At the PBEsol+SOC level, Hf2RuCu (Fm-3m) shows a density of states within about 0.2 eV of the Fermi level of 0.747 states/eV per atom.
At the HSE06 level, Nb$_{5}$Ga (P2/m, No. 10) (under uniaxial strain of +1.5% in the [100] direction) shows a density of states within about 0.2 eV of the Fermi level of 0.716 states/eV per atom.
According to WC, NbMoN (P31m, No. 157) has a density of states within about 0.2 eV of the Fermi level of 0.636 states/eV per atom.
According to LDA, Ru2CoAl3 (P4/mmm) has a density of states within about 0.2 eV of the Fermi level of 0.660 states/eV per atom.
According to optPBE-vdW, CaMg$_{2}$Zn$_{3}$ (P4/mmm, No. 123) has a density of states within about 0.2 eV of the Fermi level of 0.392 states/eV per atom.
According to WC, BaAg$_{2}$Sn$_{2}$ (I4/mmm, No. 139) has a density of states within about 0.2 eV of the Fermi level of 0.372 states/eV per atom.
At the LDA level, Mg2Ir3Sb (P-3m1) (remark: doubtful: the average over energy may be far from the value at the Fermi level itself, and can even change the other way) shows a density of states within about 0.2 eV of the Fermi level of 0.491 states/eV per atom.
According to vdW-DF-cx, TiTaP (Pmmn) has a density of states within about 0.2 eV of the Fermi level of 0.537 states/eV per atom.
At the PBEsol level, TiMoInC (P6$_{3}$mc, No. 186) shows a density of states within about 0.2 eV of the Fermi level of 0.403 states/eV per atom, a shear modulus (Hill average) of 109.0 GPa, a Young's modulus (Hill average) of 268.6 GPa, an elastic constant C11 of 317.4 GPa, an elastic constant C12 of 85.93 GPa and an elastic constant C13 of 102.5 GPa.
At the WC level, CaNi$_{2}$Al (R$\bar{3}$m, No. 166) (with the lattice vectors of CaNi$_{2}$Ga) shows a density of states within about 0.2 eV of the Fermi level of 0.603 states/eV per atom and a mean Fermi velocity of 4.603 10⁵ m/s.
At the r2SCAN level, LaLu$_{2}$In$_{3}$ (P4/mmm, No. 123) shows a density of states within about 0.2 eV of the Fermi level of 0.530 states/eV per atom, a shear modulus (Hill average) of 27.08 GPa, a Young's modulus (Hill average) of 70.70 GPa, an elastic constant C11 of 71.91 GPa, an elastic constant C12 of 55.56 GPa and an elastic constant C13 of 51.66 GPa.
According to r2SCAN, Rh$_{5}$Au (P4/mmm, No. 123) has a density of states within about 0.2 eV of the Fermi level of 1.369 states/eV per atom.
At the HSE06 level, CaAg$_{3}$Al$_{2}$ (Cmmm, No. 65) shows a density of states within about 0.2 eV of the Fermi level of 0.244 states/eV per atom.
At the HSE06 level, CuAgSn$_{8}$ (C222, No. 21) shows a density of states within about 0.2 eV of the Fermi level of 0.417 states/eV per atom.
At the HSE06 level, MgZrCu$_{4}$ (F$\bar{4}$3m, No. 216) shows a density of states within about 0.2 eV of the Fermi level of 0.336 states/eV per atom, a shear modulus (Hill average) of 52.87 GPa, a Young's modulus (Hill average) of 137.1 GPa, an elastic constant C11 of 167.6 GPa, an elastic constant C12 of 84.24 GPa and an elastic constant C44 of 62.00 GPa.
According to HSE06, TiN ((111) biaxial strain, ε = +2%) has a density of states within about 0.2 eV of the Fermi level of 0.332 states/eV per atom, a mean Fermi velocity of 8.892 10⁵ m/s, an energy relative to the unstrained cell of 14.44 meV/atom and a mean in-plane stress, positive in tension of 11.93 GPa.
At the LDA level, PbSi$_{3}$C$_{3}$Sn (Pm, No. 6) ((001) biaxial strain, ε = -2%) shows a density of states within about 0.2 eV of the Fermi level of 0.264 states/eV per atom, an energy relative to the unstrained cell of 8.992 meV/atom and a mean in-plane stress, positive in tension of -5.044 GPa.
According to LDA, LaPdAl$_{4}$Ge$_{2}$ (R$\bar{3}$m, No. 166) has a density of states within about 0.2 eV of the Fermi level of 0.251 states/eV per atom.
According to MS2, Ti$_{3}$Mo$_{2}$Pt (P4/mmm, No. 123) (at 6 GPa) has a density of states within about 0.2 eV of the Fermi level of 0.988 states/eV per atom.
At the PBEsol level, TiNbCAs (P$\bar{6}$m2, No. 187) shows a density of states within about 0.2 eV of the Fermi level of 0.318 states/eV per atom, a shear modulus (Hill average) of 129.2 GPa, a Young's modulus (Hill average) of 320.6 GPa, an elastic constant C11 of 331.7 GPa, an elastic constant C12 of 125.4 GPa and an elastic constant C13 of 147.3 GPa.
At the HSE06 level, Ba$_{2}$CuS$_{3}$ (Immm, No. 71) shows a density of states within about 0.2 eV of the Fermi level of 0.093 states/eV per atom.
At the optB88-vdW level, Cu$_{2}$HfP$_{2}$ (P$\bar{3}$m1, No. 164) (at 4 GPa) shows a density of states within about 0.2 eV of the Fermi level of 0.122 states/eV per atom.
At the r2SCAN level, Ti$_{2}$N (P$\bar{3}$m1, No. 164) (strained +3.6% in shear between [11$\bar{2}$0] and [1$\bar{1}$00]) shows a density of states within about 0.2 eV of the Fermi level of 0.929 states/eV per atom, a mean Fermi velocity of 2.370 10⁵ m/s, an energy relative to the unstrained cell of 7.825 meV/atom and a shear stress of 5.736 GPa.
At the TPSS level, NbMo$_{2}$ (Cmcm, No. 63) (at 6 GPa) shows a density of states within about 0.2 eV of the Fermi level of 0.508 states/eV per atom.
At the r2SCAN+SOC level, Ti$_{3}$Mo$_{3}$RhCu (R3, No. 146) shows a density of states within about 0.2 eV of the Fermi level of 0.761 states/eV per atom.
At the WC level, ZrSi$_{2}$ (Cmcm, No. 63) (under uniaxial strain of +1.5% in the [100] direction) shows a density of states within about 0.2 eV of the Fermi level of 0.271 states/eV per atom.
At the PBEsol level, Cu$_{3}$Ni (P6$_{3}$/mmc, No. 194) (with the lattice vectors of Cu$_{3}$Al) shows a density of states within about 0.2 eV of the Fermi level of 0.530 states/eV per atom.
According to PBEsol, ordered Zr$_{0.5}$Ti$_{0.5}$NiGe$_{2}$ (P4mm, No. 99) has a density of states within about 0.2 eV of the Fermi level of 0.689 states/eV per atom, a shear modulus (Hill average) of 76.25 GPa, a Young's modulus (Hill average) of 192.5 GPa, an elastic constant C11 of 222.7 GPa, an elastic constant C12 of 87.02 GPa and an elastic constant C13 of 100.0 GPa.
At the BLYP level, Mo2RuNi (Pmm2) shows a density of states within about 0.2 eV of the Fermi level of 1.125 states/eV per atom, a mean Fermi velocity of 3.259 10⁵ m/s and an energy relative to the P4/mmm structure of 33.39 meV/atom.
According to AM05, HfV2N (P4/nmm) (on the lattice of TiV2N) has a density of states within about 0.2 eV of the Fermi level of 0.902 states/eV per atom.
According to r2SCAN-L, PdAuIn$_{2}$ (P$\bar{3}$m1, No. 164) (+3% equibiaxial strain in (0001), other strain components zero) has a density of states within about 0.2 eV of the Fermi level of 0.441 states/eV per atom, a mean Fermi velocity of 8.847 10⁵ m/s, an energy relative to the unstrained cell of 18.45 meV/atom and a mean in-plane stress, positive in tension of 4.099 GPa.
At the LDA level, Zr2Co (I4/mcm) shows a density of states within about 0.2 eV of the Fermi level of 1.165 states/eV per atom.